PBEsol ΔSCF on r²SCAN+rVV10 geometries predicts that a C atom (bonded to H and 2 C; one of 5 alike) of intact adsorbed PhSH on Mo(110), with half a layer of O in threefold hollows (2×1) (coverage 0.89 per nm²) (remark: not checked against measurements) has a core-level C 1s binding-energy shift (relative to C bonded to H and 2 C in gaseous PhSH, a mean over 5 such atoms, after adding the adsorbate-free surface's work function) of -0.76 eV.
r²SCAN with semicore states gives an O atom (bonded to 3 In at 2.05 to 2.08 Å) in a-InGaZnO (In:Ga:Zn = 5:1:6) (defect-free, melt-quenched sample 5) (remark: such values missed their lab check; a learned potential made the glass) a C_Q (e²qQ/h) of ¹⁷O of 5.23 MHz.
LDA predicts that antipolar orthorhombic Pbca ZrO<sub>2</sub> with a lanthanum cation fraction of 6.25% and a compensating oxygen-vacancy concentration of 1.56% of O sites (epitaxially strained to the (001) plane of the polar phase at +3% biaxial strain, in its own lowest-energy orientation, single Zr<sub>30</sub>La<sub>2</sub>O<sub>63</sub> SQS) (remark: not checked against measurements) has an energy relative to the polar orthorhombic Pca2_1 film of -23.8 meV per formula unit.
r2SCAN predicts that the (Ca<sub>Ga</sub>–Va<sub>O</sub>) defect complex in beta-Ga<sub>2</sub>O<sub>3</sub> (C2/m, No. 12) (q = +1, Ga site with CN(O) = 4 (1.84–1.87 Å), O site with CN(Ga) = 3 (1.84–1.94 Å) and Ga site with CN(O) = 6 (1.94–2.07 Å)) (remark: such values missed their lab check) has an initial-state chemical shift of the oxygen 1s binding energy for one atom 4.4 Å from the centre of the defect, referenced to the perfect lattice of -0.28 eV.
HSE06 on r²SCAN geometries gives an O atom (bonded to 2 In and 1 Zn; to 2 In, 1 Ga and 1 Zn without the defect; 2.95 Å from the defect) at an O vacancy with one H 2.1 Å away (charge -1; as H on metal; the missing O was bonded to 2 In, 1 Ga and 1 Zn; the metals nearest to the vacant site are In at 1.3 Å, In at 2.1 Å, Ga at 2.3 Å, Zn at 2.7 Å and Ga at 3.4 Å) in amorphous InGaZnO<sub>4</sub> cooled from the melt at 3 K/ps (remark: such values missed their lab check; a learned potential made the glass; metals trap two of the electrons, and in HSE06 such forms are almost never as stable as charge +1) a C_Q (e²qQ/h) of ¹⁷O of -3.04 MHz.
PBEsol ΔSCF on r²SCAN geometries predicts that the (Ge<sub>Al</sub>–La<sub>Al</sub>) defect complex in sapphire (Al<sub>2</sub>O<sub>3</sub>) (charge +1, atom: O with 3 Al at 1.88 to 2.00 Å and 1 Ge at 1.89 Å, 1.9 Å from the defect) (remark: such values missed their lab check) has an O 1s core-level shift (CLS) referenced to the ideal bulk crystal of 0.58 eV.
rev-vdW-DF2 gives an ordered monolayer of the sulfonic acid C10H5F17O3S (R-SO3H → RSO3* + ½ H2, R = 1H,1H,2H,2H-perfluorodecyl) on pristine Ru(0001) (coverage 2.27 molecules nm⁻², 1 per surface cell) (remark: this kind of calculation missed its lab check; such tilts were far too large) a chain tilt angle from the surface normal of 53 deg.
harmonic transition-state theory on RPBE//rev-vdW-DF2 predicts that the reaction AlBrCl<sub>2</sub>* → AlBrCl* + Cl* on Al-terminated D023-ZrAl<sub>3</sub>(110) has a 200 °C forward rate constant, log10(k/s⁻¹) of 11.7, a 300 °C forward rate constant, log10(k/s⁻¹) of 11.9, a 400 °C forward rate constant, log10(k/s⁻¹) of 12.0, a log10 of the backward rate constant in site⁻¹ s⁻¹ at 300 °C and unit coverages of 10.4 and a log10 of the reaction probability per gas-surface collision at 300 °C of 0.0.
LAK ΔSCF on r²SCAN geometries predicts that a Ga atom (neighbours O at 1.86, 1.88 and 1.94 Å; H at 1.56 Å; nearest metal Ga at 3.13 Å; 1.56 Å from the defect) at an O vacancy holding one H (charge -1; as H on metal; the missing O was bonded to 3 Ga; nearest metals Ga at 1.5 Å, Ga at 1.7 Å, Ga at 2.1 Å, Zn at 3.6 Å and Ga at 3.6 Å) in amorphous Ga-Zn oxide (Ga:Zn = 2:1) (remark: not checked against measurements; a learned potential made the glass; metals trap two of the electrons; without the cell's charged background, about 0.2 eV higher per unit of positive charge) has a core-electron binding energy shift ΔCEBE of Ga 2p from the Ga mean in the defect-free film of -0.15 eV.
binary-encounter-Bethe (BEB) theory on G0W0 levels//ωB97X-D3(BJ) predicts that gaseous SiMe2(SMe) (name: (methanethiolato)dimethylsilicon) (remark: not checked against measurements) has a total ionization cross section at an incident electron energy of 8 eV of 0.108 Å², a total ionization cross section at an incident electron energy of 10 eV of 0.615 Å², a total ionization cross section at an incident electron energy of 12 eV of 1.60 Å², a total ionization cross section at an incident electron energy of 15 eV of 3.60 Å², a total ionization cross section at an incident electron energy of 20 eV of 7.86 Å² and a total ionization cross section at an incident electron energy of 30 eV of 13.4 Å².
r²SCAN+rVV10 gives non-polar orthorhombic (Pbcn) Hf0.5Zr0.5O2 with Ti on 12.5% of the cation sites (clamped to the polar phase's (001) plane at 0% biaxial strain, in its own lowest orientation, one quasi-random Hf14Zr14Ti4O64 cell) a unit-cell volume per cation site of 36.32 Å^3 and a mean in-plane stress (tensile positive) of 6.0 GPa.
PBEsol ΔSCF on r²SCAN+rVV10 geometries gives an S atom (in a molecule with no bond to the surface; bonded to 2 C; accepting an H bond from O) of intact adsorbed Et2S on SiO<sub>2</sub>(101) (α-cristobalite, single SiOH: 4.9 nm⁻²) (adsorbed at an areal density of 0.61/nm²) (remark: not checked against measurements) a core-level S 2p3/2 binding-energy shift (relative to S bonded to 2 C in gaseous Et2S) of 0.04 eV.
r2SCAN predicts that the substitutional Mn-Mn pair on Cu sites in tetragonal CuAl<sub>2</sub> (I4/mcm, No. 140) (θ structure, 96-site cell, d = 4.84 Å (ideal site spacing 4.79 Å), 1 host atom neighbouring both, moments antiparallel) (remark: the functionals find different magnetic states) has a local magnetic moment on Mn of 2.80 μB.
r2SCAN gives an O atom (bonded to 2 In and 2 Zn; 2.94 Å from the defect) at an O vacancy (charge 0; the missing O was bonded to 2 In and 2 Zn; nearest metals Zn at 1.5 Å, Zn at 1.6 Å, In at 2.3 Å, In at 2.6 Å and Zn at 2.9 Å) in amorphous In-Zn-O with In:Zn = 1:2 (remark: such values missed their lab check; a learned potential made the glass; the sign means little, as η is near 1) a C_Q (e²qQ/h) of ¹⁷O of -3.17 MHz and an electric-field-gradient (EFG) asymmetry η of 0.90.
r²SCAN+rVV10 gives the reaction O(surface) + F2(g) → 2 F(surface) + 1/2 O2(g) on TiO<sub>2</sub>-terminated tetragonal SrTiO<sub>3</sub> (001), bare before modification, with 2.5 O/nm² substituted by 2 F each (1.21 nm² supercell) (remark: not checked against measurements) a cumulative average reaction energy up to this coverage, starting from zero of -5.69 eV.
harmonic transition-state theory on RPBE//rev-vdW-DF2 gives the reaction MoO2Br2* + Si* → MoO2Br* + SiBr* on Si-terminated Mo3Si(110) precovered with 11.8 O per nm² (supercell area of 1.35 nm²) (remark: the surface itself rearranges; the layer rearranges into a higher form than its reference, and a lower one may exist; the layer has a lower arrangement that the search missed; the barrier may be too low, as DFT didn't follow the whole path; DFT didn't follow the whole path) a log10 of the site-normalized forward rate constant in s⁻¹ at unit coverages, 200 °C of -2.5, a log10 of the site-normalized forward rate constant in s⁻¹ at unit coverages, 300 °C of 0.3 and a log10 of the site-normalized forward rate constant in s⁻¹ at unit coverages, 400 °C of 2.2.
r²SCAN with semicore states predicts that an In atom (bonded to 6 O at 2.12 to 2.38 Å) in amorphous In-Ga oxide (In:Ga = 3:1) (defect-free, quenched sample 5) (remark: such values missed their lab check, which had only other elements; a learned potential made the glass) has a ¹¹⁵In NMR quadrupolar coupling parameter C_Q of -187 MHz.
PBE0-D3(BJ)/SMD//B3LYP-D4 with 12 explicit outer waters gives the binding of C<sub>3</sub>H<sub>2</sub>O<sub>4</sub>²⁻ to [Ce(C<sub>3</sub>H<sub>2</sub>O<sub>4</sub>)<sub>2</sub>(H<sub>2</sub>O)<sub>4</sub>]⁻ in water to give [Ce(C<sub>3</sub>H<sub>2</sub>O<sub>4</sub>)<sub>3</sub>(H<sub>2</sub>O)<sub>2</sub>]³⁻ and 2 H<sub>2</sub>O (ligand, in any protonation state: malonate) (remark: the same calculation in ωB97M-V/SMD missed its lab check; the method's mean absolute error on like measurements is 3.3 log units) a common logarithm of the equilibrium binding constant at 25 °C of -0.8.
r2SCAN gives a nitrogen dangling bond with three Ga neighbours plus an added F atom, near the interface of an Al<sub>2</sub>O<sub>3</sub> on Al<sub>0.25</sub>Ga<sub>0.75</sub>N(0001) stack (1.2 Å into the Al<sub>0.25</sub>Ga<sub>0.75</sub>N from its (000-1) nitrogen-face interface with Al<sub>2</sub>O<sub>3</sub> (interface 2)) (remark: one site in one model; the site was built around H, so may be tight; a lower structure may be missing; not checked against measurements) a binding energy with respect to atomic F (positive = exothermic binding), q = 0 → 0 of 2.73 eV and an energy cost of removing the bound F as a free atom with the Fermi energy at the valence band edge E<sub>v</sub> of Al<sub>0.25</sub>Ga<sub>0.75</sub>N of 2.73 eV.
r2SCAN gives Sb at the coincidence interface of Mo(001) with TiN(001) (substituting on the most compressed Mo site, one solute atom per 0.79 nm², matched at 8:9 surface cells, rotated by 45°, TiN strained by -0.7% and -0.7%) (remark: not checked against measurements; an idealized interface, with no sites tried inside the TiN) a solute binding energy relative to a substitutional site in bulk Mo, negative if bound of 0.26 eV.
binary-encounter-Bethe (BEB) theory on G0W0 levels//ωB97X-D3(BJ) gives gaseous AlCl2(NHtBu) (name: (tert-butylamido)dichloroaluminium) (remark: not checked against measurements) an electron energy at the ionization cross section maximum of 71 eV.
HSE06 gives C on Ge's site next to S on Ge's site in diamond-cubic Ge (Fd-3m) (in its lowest form at each charge) a lowest eigenvalue of the elastic dipole tensor in charge state 0 (positive for lattice expansion) of -14.9 eV, a middle principal value of the elastic dipole tensor P<sub>ij</sub> at q = 0 (positive = expands the crystal) of -14.9 eV and a largest principal value of the elastic dipole tensor in charge state 0 (positive for lattice expansion) of 5.2 eV.
r²SCAN+rVV10 predicts that a MoS<sub>2</sub> 6-layer with stacking sequence AbA/BcB/AbA/CaC/BcB/CaC (sites labeled bottom to top, uppercase for anions and lowercase for cations) has a lattice parameter fixed to that of the isolated monolayer of 3.171 Å, an out-of-plane potential difference (top minus bottom, in vacuum) of 58.6 mV and an OOP 2D polarization (positive when pointing up) of 0.519 pC/m.
RPBE//rev-vdW-DF2 gives SiBrCl<sub>3</sub>(ads) → SiBrCl<sub>2</sub>(ads) + Cl(ads) on C54-TiSi<sub>2</sub>(131) (Si/Ti termination, a < b < c) a transition-state energy referenced to the vapor-phase reactant of 0.16 eV.
r²SCAN+rVV10 predicts that the reaction Si-C + HCl → Si-Cl + H-C of one molecule with one Si-C bond in hydrogenated amorphous SiC with 42 atomic percent hydrogen (simulated as Si<sub>40</sub>C<sub>44</sub>H<sub>60</sub>) (at one 1.89 Å bond picked for a low product, with the attacked Si bonded to 4 C, and the leaving C to 1 H and 3 Si at angles of 84°, 113° and 116° to the bond, at the transition state) (remark: the glass is a bond-switching model) has a net Bader charge of the silicon atom under attack of 2.76 e, a Bader charge of the leaving carbon of -1.80 e, a Bader charge of the molecule-derived Cl of -0.65 e and a QTAIM charge of the transferred H atom of 0.24 e.
PBEsol ΔSCF on r²SCAN geometries gives the (F<sub>O</sub>–F<sub>O</sub>) defect complex in cubic Y<sub>2</sub>O<sub>3</sub> (charge 0, atom: Y with 4 O at 2.21 to 2.32 Å and 2 F at 2.32 to 2.56 Å, 2.2 Å from the defect) (remark: such values missed their lab check, which had only other elements) an Y 3d binding energy shift with respect to the corresponding site in the pristine bulk of 0.09 eV and an Y 3d core-level shift with respect to the site-averaged pristine bulk value of 0.06 eV.
RPBE//r²SCAN+rVV10 gives Br-covered Ag(111) at a coverage of 6.9 Br atoms/nm², starting from the clean surface (0.86 nm² supercell) (remark: a rebuilt layer, which a real surface needn't reach; r2SCAN+rVV10 missed its lab check on level shifts) a φ of 5.33 eV and a change in work function from the unmodified surface of 1.07 eV.
r²SCAN+rVV10 with HSE06 band edges gives Ta<sub>i</sub> in tetragonal GaAlSb<sub>2</sub> (P-4m2, No. 115) (alloy with ordered site occupancies) (remark: a lower state may be missing) a zero-phonon transition energy for electron capture by the q = +2 defect of 0.61 eV, a relaxation energy E<sub>rel</sub> (electron capture, initial charge +2) of 0.10 eV, an average phonon energy ⟨ħω⟩ for electron trapping at a defect of charge +2 of 21 meV, a lower bound on the Huang–Rhys factor S for electron capture in charge state +2 of 4.7, a classical energy barrier to non-radiative electron capture by the defect in charge state +2 of 0.64 eV and a free-to-bound emission linewidth at room temperature (electron capture in charge state +2) of 0.18 eV.
HSE06 predicts that the (W<sub>Hf</sub>–O<sub>i</sub>) defect complex in m-HfO<sub>2</sub> (charge +1, spin 1/2, about C1 symmetry, nucleus: O with 2 O at 2.03 to 2.25 Å and 3 Hf at 2.11 to 2.36 Å, part of the defect and with the most spin) (remark: this charge is never the stable one) has a p-projected spin magnetization within the atom's PAW sphere of 0.502 electrons.
r²SCAN ΔSCF on HSE06 geometries gives a Si atom (bonded to 1 H at 1.44 Å and 3 O at 1.58 to 1.63 Å; bonded to the added H; 1.9 Å into the amorphous SiO2 from the interface) at an N vacancy with added 2 H (charge +1; 0.3 Å into the amorphous SiO2 from the interface) in a stack of GaN(1-100)–SiO<sub>2</sub> interface structure (remark: atoms' shifts narrowly missed their lab check; one small model of the interface; atoms move off their sites; a lower structure may be missing; the frozen core made Si's shifts 12% too large in test molecules) a Si 2p core-electron binding energy shift (ΔCEBE), zeroed at the interior average of the amorphous SiO<sub>2</sub> film without the defect of -0.24 eV.
r2SCAN predicts that a near-interface V_O at the 4H-SiC(0001)/Al<sub>2</sub>O<sub>3</sub> interface (5.4 Å into the amorphous Al2O3 from interface 1, the Si face, (0001), of 4H-SiC against Al2O3, total charge +1, reaction: H in the O vacancy → the vacancy + H on a nearby anion) (remark: one path at one site in one model; not checked against measurements) has an energy barrier from the initial state to the transition state of 2.29 eV.
r²SCAN+rVV10 gives polar orthorhombic (Pca21) Hf0.25Zr0.75O2 with Ga on 6.25% of the cation sites and compensating vacancies on 1.56% of the O sites (stress-free, one quasi-random Zr23Hf7Ga2O63 cell, single domain, axis 1 the long one and 3 along the polarization as counted from fluorite) (remark: not checked against measurements) a stress-form piezoelectric constant (e33) of -1.25 C m⁻², a stress-form piezoelectric constant (e31) of -1.35 C m⁻², a stress-form piezoelectric constant (e32) of -1.76 C m⁻², a stress-form piezoelectric constant (e15) of -0.21 C m⁻² and a stress-form piezoelectric constant (e24) of 0.96 C m⁻².